DFT results

amorphous InGaZnO₄ with a low mass density of 4.75 g cm⁻³, O atom (bonded to 1 In and 2 Zn; 3.52 Å from the defect) at an O vacancy (charge +2; the missing O was bonded to 1 In, 1 Ga and 1 Zn; nearest metals In at 2.4 Å, Zn at 2.5 Å, Ga at 3.0 Å, Ga at 3.4 Å and Zn at 3.8 Å) by r2SCAN (remark: such values missed their lab check; a learned potential made the glass; includes a lasting rearrangement of the glass) => quadrupole coupling C_Q of ¹⁷O 5.29 MHz, field-gradient asymmetry η 0.47